crystal & method & relative coherence contribution to the lattice thermal conductivity at room temperature (BTE, r2SCAN) [%] & r2SCAN Boltzmann-equation mean phonon linewidth relative to frequency at room temperature [%] \\
\hline
hexagonal GdInO3 & Boltzmann equation in r2SCAN & 4.46 & 1.93 \\